Calculated properties

Ti6IrGa5 (space group Immm) was studied in DFT-r2SCAN, where its shear modulus equals 69.6 GPa, its Young's modulus equals 178 GPa, its Poisson ratio equals 0.28, its density equals 7.49 g/cm³, its hydrostatic bulk modulus equals 135 GPa and its universal anisotropy index equals 0.67.